DFT results

r2SCAN+rVV10 run on BaIn2Sb2 [P63/mmc] finished: compression modulus = 40 GPa
DFT (r2SCAN) run on Au-In-Sn compound AuInSn [P-1, triclinic] finished: spectral width of the hyperbolic regime = 0.00 eV, avg. Im ε_inter for λ from 800 to 2500 nm = 56
DFT (r2SCAN) run on niobium selenide (Nb2Se3) [C2/m, monoclinic] finished: spontaneous magnetization = 0.011 T, spin polarization of the density of states at the Fermi level = -14 %
DFT (r2SCAN) run on Hf-Nb-Sn compound HfNbSn [I4/mmm, tetragonal] finished: Vzz(Hf) = -16.8 ×10²¹ V/m², EFG asymmetry (Hf) = 0.00, unsigned quadrupole coupling constant (QCC) of Hf = 1369 MHz, max. NQR freq. (Hf) = 293 MHz, Vzz(Nb) = -5.08 ×10²¹ V/m², EFG asymmetry (Nb) = 0.41
r2SCAN+rVV10 run on palladium gold telluride (PdAuTe4) [C2/m, monoclinic] finished: Pd 4d PDOS at EF (states/eV/Pd atom) = 0.33, Au 5d PDOS at EF (states/eV/Au atom) = 0.14, Te 5s PDOS at EF (states/eV/Te atom) = 0.025, Te 5p PDOS at EF (states/eV/Te atom) = 0.45
DFT (r2SCAN) run on Er-Tl compound Er5Tl3 [I4/mcm, tetragonal] finished: free-carrier plasma frequency = 1.30 eV, root-mean-square Fermi velocity = 2.20 ×10⁵ m/s, product of resistivity and mean free path = 72.3 ×10⁻¹⁶ Ω m², minimum plasma energy ħω_p = 1.20 eV, highest plasma frequency ωp in any direction = 1.48 eV, electrical resistivity times electron mean free path (ρ·λ) for transport along the best axis = 56.7 ×10⁻¹⁶ Ω m²
r2SCAN+rVV10 run on cesium lutetium chloride (Cs3Lu2Cl9) [R-3c, rhombohedral] finished: average QTAIM charge of Cs = 0.88 e, average QTAIM charge of Lu = 2.10 e, average QTAIM charge of Cl = -0.76 e
DFT (r2SCAN) run on Ag3ScF6 [P6322] finished: atomic volume = 15.3 Å³ per atom
DFT (r2SCAN) run on tantalum indium carbide (Ta3InC) [Cmcm, orthorhombic] finished: g(EF) = 0.40 per eV per atom
DFT (r2SCAN) run on molybdenum copper phosphide (MoCuP2) [P6_3/mmc, hexagonal] finished: volume-normalised absorption cross-section of a small spherical particle in water over 400–700 nm = 11 μm²/μm³, volume-normalised absorption cross-section of a small spherical particle in water over 700–1350 nm = 4.9 μm²/μm³
DFT (r2SCAN) run on TlCrO4Br [C2/m, monoclinic] finished: electron effective mass = 1.70 m₀
DFT (r2SCAN) run on Sr-Au-Al compound SrAuAl [P6_3/mmc, hexagonal] finished: daylight transmission at 10 nm thickness = 51 %, spectral width of the hyperbolic regime = 0.00 eV, avg. Im ε_inter for λ from 800 to 2500 nm = 15